First-principles data

Calculations on a Ge atom (bonded to 2 Cl) of gaseous germanium dichloride (GeCl2) (isolated, in vacuum) with r2SCAN+rVV10 yield a d(Ge–Cl) of 2.18 Å.